We ran HSE06 on F4NiRh in No. 2 and found that its calculated minimum direct band gap is 3.08 eV. When K3O6ScY2 in No. 12 is calculated with r2SCAN shifted to the HSE06 gap, the absorption threshold for vertical transitions at α = 1 μm⁻¹ is 5.81 eV, the calculated absorption onset energy minus bandgap is 0.31 eV, the absorption threshold for vertical transitions at α = 10 μm⁻¹ is 5.97 eV, the direct contribution to the absorption coefficient at 589 nm is 0.00 per μm and the ideal solar cell efficiency η (thickness L = 0.5 μm, direct absorption) is 0.0 %. We ran r²SCAN on CuZn2Zr3 in No. 123 and found that its bulk modulus B is 116 GPa. When the 237Np Mössbauer resonance in AgNpSe3Tl in No. 63 is calculated with r2SCAN+rVV10, the isomer shift (IS) at the Np site relative to NpAl2 is 3 mm/s.